DFT results

* (0001) face of beta-Si3N4 bearing 6.0 OH and 6.0 NH species per square nanometre, surface Si atom (bonded to O and 2 N, and to O of the adsorbate; 1.1 Å below the adsorbate-free surface's top heavy atom) beside adsorbed atomic O, adsorbate coverage of 0.67 per nm²: HSE06 ΔSCF on r2SCAN+rVV10 geometries (remark: its lab check passed, but had no case like this; the surface is metastable, as it has a lower form; a bond of the surface opens) binding energy Eb of the silicon 2p3/2 level with respect to the vacuum level of the surface without adsorbates (calibrated to one measured line) 108.00 eV, binding energy offset of the silicon 2p3/2 photoemission peak from the substrate's own peak 0.86 eV
* wurtzite-structure ZnO with 8.33% cation-site occupancy by indium and 4.17% charge-compensating metal-site vacancies, unstressed, one Zn42In4O48 SQS, uniform polarity inversion across the flat-layer hexagonal state: r2SCAN+rVV10 saddle-point volume per cation site 22.91 Å^3, transition-state c/a ratio 1.304, theoretical E_gap (at the transition state) 1.28 eV
* diamond-cubic germanium (No. 227), Ir_Ge, lowest formation energy configuration for each q: DD-r2SCAN (remark: the spin is unsure) lowest principal value of the force dipole tensor at defect charge q = -1, Fermi level at the top of the valence band (positive when it dilates the crystal) -6.8 eV, elastic dipole tensor, middle principal component, q = -1, EF at VBM, positive if the defect expands the lattice -5.4 eV, P1 in the -1 charge state for EF = Ev (elastic dipole principal values ordered P1 ≥ P2 ≥ P3, positive for dilatation of the crystal) 8.4 eV
* α-gallium(III) nitride, (Al_Ga + Cd_Ga) complex, charge 0, spin 1/2, about Cs symmetry, nucleus: Al with 4 N at 1.85 to 1.91 Å, part of the defect, 3.38 Å from the atom with the most spin: HSE ²⁷Al quadrupolar coupling constant -2.94 MHz, ηQ 0.43, site spin magnetisation (Voronoi-cell integration) -0.001 electrons